Computed values

Within r2SCAN on r2SCAN+rVV10 geometries, a C atom (bonded to H and 2 C; one of 2 alike) of intact adsorbed thiophene on clean Ge(100)-p(2×2) surface with asymmetric dimers (surface coverage 0.78 nm⁻²) is found to have a C Bader charge (ground state) of -0.05 e.

Substitutional Cu on the Sn site in rutile tin(IV) oxide (N↑ − N↓ equivalent to 2 μB at q = -1 and 1 μB at q = -2) was studied in DD-r2SCAN (remark: such values missed their lab check), where its classical (Franck-Condon) emission energy for radiative electron capture at charge -1 equals 0.14 eV, its vertical electron photoionization energy of the defect in charge state -2 equals 1.97 eV, its vertical emission energy for recombination of a valence band hole with the defect in charge state -2 equals 2.01 eV and its vertical excitation energy from the VBM to the defect level, initial charge state -1 equals 3.85 eV.